TiRhAg2 (I4/mmm), P = 4.5 GPa by DFT (r2SCAN) (remark: without LO-TO splitting) → highest phonon wavenumber at q = 0 (without LO–TO splitting) 239 cm^-1
TaPt (P4/nmm), +3% isotropic strain within the (100) plane by DFT (r2SCAN) → atomic volume 17.0 Å³/atom
Cd3Hg2Se4Te (Cm) by MACE-MPA-0 (machine-learned potential) → Voigt–Reuss–Hill shear modulus 13.26 GPa, Hill Young's modulus E_H 35.59 GPa, ν_VRH 0.342, polycrystalline longitudinal sound velocity 2.992 km/s, transverse elastic wave velocity in the polycrystal 1.465 km/s, Debye temperature (elastic) 154.7 K
MgZn3S4 (P-43m), -4.5% isotropic strain within the (001) plane by PBEsol on HSE06 bands + SOC → isotropic average of the electron mobility at room temperature 390.9 cm²/(V s), directionally averaged electron mobility in the plane of the applied strain at room temperature 384.9 cm²/(V s), out-of-plane electron mobility at room temperature under in-plane strain 403.1 cm²/(V s), directionally averaged hole mobility at room temperature 46.87 cm²/(V s), average hole mobility in the strained plane at room temperature 49.06 cm²/(V s), hole mobility perpendicular to the strained plane at room temperature 42.48 cm²/(V s)
Ca2LaNbO6 (C2/m) by SevenNet-0 (machine-learned potential) → minimum optical phonon frequency ω_min at the Γ point (imaginary modes negative) 38.87 cm^-1
MgNi3S4 (P-43m) by DFT (r2SCAN) → calculated density 3.978 g/cm3, average distance from each atom to its closest neighbor 2.273 Å, unit cell dimension a 5.157 Å, average distance from the Mg site to its 4 nearest neighbors 2.325 Å
AlB2AsPSb (Cm) by DFT (LDA) (remark: doubtful: it includes the strain energy of another functional's geometry) → energy relative to the composition-weighted average of AlB2P2Sb and AlB2As2Sb in their P3m1 forms 0.074 meV/atom
Hf2Au3Zn (P4mm) by MACE-MPA-0 (machine-learned potential) → atomic volume 18.4 Å³/atom
In5GaP5As (P3m1) by rSCAN → calculated energy gap 0.49 eV
CaMnCr4Se8 (F-43m) by DFT (r2SCAN) → electron effective mass m* 0.38 m_e
TaNb3Mo2C3 (P3m1) by DFT-PBEsol → minimum optical phonon frequency ω_min at the Γ point (imaginary modes negative) 64.57 cm^-1, phonon-limited basal-plane resistivity at room temperature 22.64 μΩ cm, phonon-induced electrical resistivity in the c direction at room temperature 22.66 μΩ cm, total EPC strength λ 0.332, electron mean free path at room temperature 7.367 nm
MgLaMn2Al (F222) by AM05 → calculated energy gap 0.00 eV